NaMg2IO6 (Pnnm); DFT-r2SCAN; elastic constant (C44): 75.0 GPa; elastic constant (C55): 77.4 GPa; elastic constant (C66): 66.7 GPa
Zr3NbCo8 (R3m); DFT-r2SCAN; formation energy: -0.16 eV per atom